{"compound": "In15GaTe8Se16", "space_group": "Cm", "method": "HSEsol", "formation energy [eV/atom]": -0.56}
{"compound": "Hf3TaAl2C2", "space_group": "P3m1", "method": "r²SCAN+rVV10", "formation energy [eV/atom]": -0.74}